Ni5Pt4 [I4/mmm, no. 139], +0.8% (001) biaxial strain / PBEsol+DMFT / largest lasting moment of a d shell in the paramagnet 0.366 μB / largest instantaneous moment of a d shell 1.062 μB / mass enhancement of the quasiparticles 1.768